Computed values

Within r²SCAN on r²SCAN+rVV10 geometries, a C atom (in C6H18HfN3; bonded to 3 H and N; C-N 1.45 Å) of the adsorbed product of the step Hf(NMe2)4 → Hf(NMe2)3* + NMe2* on clean Ir(111) (areal coverage of 0.98 per square nanometer) (remark: the product may have lower forms; the hole is probably overscreened in this small cell) is found to have a Bader charge of C (with the core hole, counting its charge) of -0.75 e and an adsorbate's gain of Bader electrons with the core hole (which overstates the charge transfer) of 0.61.

A C atom (bonded to H and 2 C; one of 4 alike) of intact adsorbed MgCp2 on amorphous SiO2 with 4.1 OH per nm² (coverage 0.69 per nm²) was studied in r²SCAN on r²SCAN+rVV10 geometries (remark: one small patch, and a learned potential made the glass; the surface is metastable, as it has a lower form; partly dissociated, with a bond stretched by over 18%), where its Bader charge of C (ground state) equals -0.13 e, its Bader charge of C (with the core hole, counting its charge) equals -1.24 e, its adsorbate's gain of Bader electrons with the core hole (which overstates the charge transfer) equals 0.10 and its range of the initial-state C 1s shifts over the like atoms (highest less lowest) equals 0.22 eV.

Within r²SCAN on r²SCAN+rVV10 geometries, a C atom (bonded to 3 H and Si; C-Si 1.88 Å) of intact adsorbed SiMe2(NMe2)2 on amorphous Al2O3 with 7.2 OH per nm² (coverage 0.90 per nm²) (remark: one small patch, and a learned potential made the glass; the surface is metastable, as it has a lower form) is found to have a Bader charge of C (ground state) of -0.71 e, a Bader charge of C (with the core hole, counting its charge) of -1.37 e and an adsorbate's gain of Bader electrons with the core hole (which overstates the charge transfer) of 0.09.

A C atom (in C4F4; bonded to 2 F and C) of reacted hexafluorobutadiene (split into 2 × F (on Al) and C4F4 (on Al and Ni)) on clean (110)-oriented NiAl surface (areal coverage of 1.08 per square nanometer) was studied in r²SCAN on r²SCAN+rVV10 geometries (remark: other products may be lower), where its Bader charge of C (ground state) equals 1.06 e, its Bader charge of C (with the core hole, counting its charge) equals 0.24 e and its adsorbate's gain of Bader electrons with the core hole (which overstates the charge transfer) equals 0.86.

Within r²SCAN on r²SCAN+rVV10 geometries, a C atom (in C6H17HfN2O; bonded to 2 H, N and C; one of 2 alike) of the adsorbed product of the step O-Hf(NEtMe)3* + H2O → O-Hf(NEtMe)2(OH)* + HNEtMe (earlier: Hf(NEtMe)4 binds at O-H and loses NEtMe as HNEtMe) on hydroxylated m-HfO2(001) slab with 7.6 bridge-bonded OH per nm² of surface (areal coverage of 0.95 per square nanometer) (remark: the product may have lower forms) is found to have a Bader charge of C (ground state) of 0.43 e, a Bader charge of C (with the core hole, counting its charge) of -0.71 e, an adsorbate's gain of Bader electrons with the core hole (which overstates the charge transfer) of 0.13 and a range of the initial-state C 1s shifts over the like atoms (highest less lowest) of 0.21 eV.

The C–vacancy complex in ruthenium (space group P63/mmc) (C coordinated by 5 Ru) was studied in DFT (r2SCAN), where its Bader charge of C equals -0.71 e and its Bader volume of C equals 8.7 Å³.

A C atom (bonded to H and 2 C; one of 3 alike) of intact adsorbed pyridine on (2×1)-reconstructed Si(100) surface with each dimer atom capped by one F (areal coverage of 0.85 per square nanometer) was studied in r²SCAN on r²SCAN+rVV10 geometries (remark: at best metastable, as a reacted form is lower; less sure, as electrons probably drifted into a level that the hole pulls down), where its Bader charge of C (with the core hole, counting its charge) equals -1.23 e and its adsorbate's gain of Bader electrons with the core hole (which overstates the charge transfer) equals 0.29.

Within r²SCAN on r²SCAN+rVV10 geometries, a C atom (bonded to 3 H and C; one of 2 alike) of intact adsorbed SiH3(NEt2) on bare CoSi2(111) slab whose topmost trilayer is Si–Co–Si (areal coverage of 0.91 per square nanometer) (remark: at best metastable, as a reacted form is lower) is found to have a Bader charge of C (ground state) of 0.00 e, a Bader charge of C (with the core hole, counting its charge) of -1.14 e, an adsorbate's gain of Bader electrons with the core hole (which overstates the charge transfer) of 0.31 and a range of the initial-state C 1s shifts over the like atoms (highest less lowest) of 0.29 eV.